Computed values

| Compound | Space group | System | Functional | Remark | Result |
|---|---|---|---|---|---|
| AlN | - | nearest-neighbor Ca_Al–Mg_Al pair, charge +1, spin 3/2, about Cs symmetry, nucleus: Al with 4 N at 1.86 to 1.91 Å, 3.91 Å from the atom with the most spin, mean of 2 alike | r2SCAN on HSE06 geometries | a state with opposed spins is lower; the ground state is unsure | quadrupole coupling eQVzz/h of ²⁷Al 5.89 MHz; net spin on the atom (in its Voronoi cell) -0.006 electrons |
| α-Al₂O₃ | R-3c | nearest-neighbor C_Al–Ga_Al pair, charge +2, spin 1/2, about C1 symmetry, nucleus: Al with 6 O at 1.86 to 2.02 Å, 2.02 Å from the atom with the most spin | hybrid DFT (HSE06) | - | quadrupole coupling eQVzz/h of ²⁷Al 4.55 MHz; field-gradient asymmetry η 0.39; net spin on the atom (in its Voronoi cell) -0.005 electrons; net s spin on the atom (in its PAW sphere) -0.001 electrons; net p spin on the atom (in its PAW sphere) -0.003 electrons; net d spin on the atom (in its PAW sphere) -0.001 electrons |